First-principles data

monoclinic (P21/c) ZrO2 with Ge on 18.8% of the cation sites, stress-free, one quasi-random Zr26Ge6O64 cell by r2SCAN+rVV10 (remark: not checked against measurements; the monoclinic phase is strongly distorted) → shortest edge of the pseudocubic cell 5.058 Å, middle edge of the pseudocubic cell 5.078 Å, longest edge of the pseudocubic cell 5.378 Å
clean TiN(100) surface, ordered monolayer of the thiol C2H6S (R-SH → RS* + ½ H2, R = ethyl), 3.74 molecules per square nanometre, with 1 in the computational cell by r2SCAN+rVV10 on rev-vdW-DF2 geometries (remark: this kind of calculation missed its lab check; such changes were mostly too negative) → change in work function on coating 1.03 eV
excess carbon atom in a-Ta<sub>2</sub>N, mean across simulation boxes, uncorrected for zero-point motion by PBEsol on rescaled r2SCAN geometries (remark: not checked against measurements; an unconverged hop may be higher; for H in metallic glasses such barriers are mostly above the measured ones; a learned potential made the glass) → activation energy of permeation (per atom, from diamond) 1.29 eV, activation energy of diffusion 2.58 eV
PH<sub>2</sub>(ads) → PH(ads) + H(ads) on NiAl(110) with mixed Al/Ni termination by rev-vdW-DF2 (remark: this method missed its lab check) → activation barrier from the adsorbed reactant 0.26 eV
a shorted capacitor of wurtzite AlN (0001) between Ti(0001) electrodes, 8 cation planes thick, hcp Ti strained to fit the film, single domain, at the interface that the polarization points away from by r2SCAN+rVV10 (remark: not checked against measurements; the electrode is strained by up to 5.9%; an interface reacted) → distance from the film's outermost cations to the electrode's first plane 2.08 Å, buckling of the electrode's first plane 0.00 Å, Bader charge of the nearer half of the electrode 26.70 e/nm², mean Bader charge of the film's outermost N -1.87 e, greatest height of the film's N beyond its outermost cations 3.19 Å
the reaction H2* + F* → HF* + H* on Si-terminated tetragonal WSi2(112) by optB88-vdW//rev-vdW-DF2 (remark: the same calculation in rev-vdW-DF2 missed its lab check) → activation barrier from the separately adsorbed reactants 1.78 eV
the gas-phase reaction Pb(OEt)2 → PbH(OEt) + MeCHO by transition-state theory on ωB97M(2)//PBE0-D3(BJ) (remark: not checked against measurements; the saddle lies below the separated products) → log10 of the high-pressure rate constant in s⁻¹ (200 °C) 0.3, log10 of the high-pressure rate constant in s⁻¹ (300 °C) 2.6, log10 of the high-pressure rate constant in s⁻¹ (400 °C) 4.3
Sm-substituted Pbca ZrO<sub>2</sub> (antipolar orthorhombic), Sm/(all cations) = 12.5%, compensating O vacancy site fraction = 3.12%, fully relaxed, single Zr<sub>28</sub>Sm<sub>4</sub>O<sub>62</sub> SQS by r2SCAN+rVV10 (remark: not checked against measurements) → shortest edge of the pseudocubic cell 5.113 Å, middle edge of the pseudocubic cell 5.162 Å, longest edge of the pseudocubic cell 5.252 Å
monoclinic gallium oxide, C interstitial, charge +3, spin 1/2, about Cs symmetry, nucleus: Ga with 4 O at 1.79 to 1.96 Å, 2.68 Å from the atom with the most spin by HSE (remark: this charge is never the stable one; the isotropic part lacks core polarization) → isotropic ⁶⁹Ga hyperfine coupling a 147 MHz, axial ⁶⁹Ga hyperfine coupling b (A∥ = a + 2b) 7.11 MHz
aqueous conversion of [Zr(H3SiO4)(OH)3(H2O)2] (distorted octahedral, singlet, ligand bound by 1 O, protonated at O ×3) to [Zr(H3SiO4)(OH)3(H2O)3] (capped trigonal prismatic, singlet, ligand bound by 1 O, protonated at O ×3), balanced by liquid water; ligand, in any protonation state: silicate by PBE0-D3(BJ)/SMD//B3LYP-D4 with no outer waters (remark: not checked against measurements) → standard Gibbs energy change at 25 °C 45.9 kJ/mol
gas-phase ion-pair formation e⁻ + AlH(NMe3) → Al(NMe3)⁺ + H⁻ + e⁻ by r2SCAN-D4//ωB97X-D3(BJ) (remark: not checked against measurements) → thermochemical threshold energy at 0 K 7.12 eV
bulk SnF4 (I4/mmm), etch reaction SnF4(s) + H2(g) → SnHF3(g) + HF(g) by ωB97M-V//r2SCAN+rVV10 (remark: only r2SCAN+rVV10 has a lab check's verdict) → overall reaction energy per atom removed 1.96 eV
β-Si<sub>3</sub>N<sub>4</sub>(0001) with 6.0 × 10¹⁴ cm⁻² OH and 6.0 × 10¹⁴ cm⁻² NH, reaction O-H* + Ru(EtCp)(NC4H4) → O-Ru(EtCp)* + pyrrole (Ru(EtCp)(NC4H4) = (ethylcyclopentadienyl)(pyrrolyl)ruthenium), slab cell with a surface area of 1.50 nm² by optB88-vdW//r2SCAN+rVV10 (remark: not checked against measurements; the slab has a lower form) → reaction energy (from the separated reactants to the adsorbed products) -0.48 eV, reaction energy (from the separated reactants to the separated products) 0.64 eV, desorption energy of the gaseous product 1.12 eV
reaction RuCp2* → Ru(cyclo[CCHCHCHCH])(Cp)* + H* on Ru(0001) precovered with 7.5 NH per nm², lateral cell area: 1.59 nm² by r2SCAN+rVV10//rev-vdW-DF2 (remark: the same calculation in rev-vdW-DF2 missed its lab check on clean surfaces' barriers; any barrier to entering the layer is left out) → energy of the transition state relative to the gas-phase reactant -0.61 eV
Cl atom transfer from adsorbed SiHCl<sub>2</sub> to the Si-terminated Mo<sub>5</sub>Si<sub>3</sub>(110) surface, leaving SiHCl* by RPBE//rev-vdW-DF2 (remark: not checked against measurements) → reaction energy (each species adsorbed separately) -0.08 eV
La2Zn5Sn (Cmcm), r2SCAN structure, axes a < c < b by GGA-PBEsol → product ρλ of resistivity and mean free path (constant mean free path, along a) 20.0 ×10⁻¹⁶ Ω m², product ρλ of resistivity and mean free path (constant mean free path, along b) 37.3 ×10⁻¹⁶ Ω m², product ρλ of resistivity and mean free path (constant mean free path, along c) 27.8 ×10⁻¹⁶ Ω m², product ρλ of resistivity and mean free path (constant mean free path, from the conductivity's mean over directions) 26.6 ×10⁻¹⁶ Ω m²
the reaction Ru(Me-amd)(CO)2* → Ru(Me-amd)(CO)* + CO* on Al-terminated RuAl(100), Me-amd: N,N'-dimethylacetamidinate by harmonic transition-state theory on optB88-vdW//rev-vdW-DF2 (remark: the same calculation in rev-vdW-DF2 missed its lab check on barriers; the saddle has no imaginary mode on a rigid slab; the barrier may be too low, as DFT didn't follow the whole path) → log10 of the forward rate constant in s⁻¹ (200 °C) -2.0, log10 of the forward rate constant in s⁻¹ (300 °C) 0.6, log10 of the forward rate constant in s⁻¹ (400 °C) 2.5, log10 of the backward rate constant in s⁻¹ (300 °C, per site at unit coverages) 4.5
MoSi<sub>2</sub> (molybdenum disilicide) (I4/mmm), single Mo self-diffusion hop by the vacancy mechanism, d = 3.2 Å, Δ(x, y, z) = (0, -1, 0) in fractional coordinates by PBEsol + a wind-force scattering model (remark: the same calculation in r2SCAN missed its lab check; the scattering model may not suit this case; may be far off, as the crystal has few carriers; its sign is often wrong in transition metals) → electron-wind coefficient K, the wind's effective charge times the resistivity (negative if pushed along the electron flow) (current along the jump) -2187 μΩ cm
4H-silicon carbide (P6<sub>3</sub>mc), Hf on the C site, 4H structure, Hf relaxed to an interstitial-like position next to the vacant hexagonal carbon site, defect charge +2, excluding scattering by free carriers, mean over crystal directions by PBEsol (partly with r2SCAN force constants) + T-matrix and Boltzmann transport (remark: the same calculation in r2SCAN missed its lab check on dopants that give free carriers; the defect's scattering is probably a little low; rough, as it's largely extrapolated to long waves; from a small supercell, whose images affect the defect strongly) → lattice thermal conductivity at 300 K (1e21 defects/cm³) 27.2 W/(m K)
the reaction IrCl3* + B* → IrCl2* + BCl* on Ir(111) by RPBE//rev-vdW-DF2 (remark: this method puts whole depositions too far uphill; a bond is so stretched that an adsorbate may be little more than its pieces) → reaction energy (each species adsorbed separately) -1.22 eV
an isolated pair of neutral Zn and As atoms, lowest electronic state found, relative to the separate atoms by scalar-relativistic Hartree-Fock (remark: not checked against measurements) → interaction energy (0.25 Å apart) 10097.9 eV, interaction energy (0.3 Å apart) 6669.3 eV, interaction energy (0.35 Å apart) 4401.7 eV, interaction energy (0.4 Å apart) 3004.6 eV, interaction energy (0.45 Å apart) 2139.0 eV, interaction energy (0.5 Å apart) 1572.1 eV
wurtzite ZnO (P63mc), Li on Zn's site next to a vacancy of O, in its lowest form at each charge by HSE (remark: a charge isn't stable at this strain; not checked against measurements) → change in formation energy at +2% biaxial strain in the (001) plane (charge -1, Fermi level at the valence band top) 138 meV
gaseous Co(OMe), name: methoxocobalt by r2SCAN-D4//ωB97X-D3(BJ) (remark: not checked against measurements) → anion vertical detachment energy 1.35 eV
N dangling bond (backed by two Si) with added H near the interface of SiO2 on Si3N4 (model 2), within non-crystalline Si<sub>3</sub>N<sub>4</sub>, 1.2 Å from interface no. 2 by HSE (remark: one site in one model) → net spin moment (charge state +2) 0.00 μB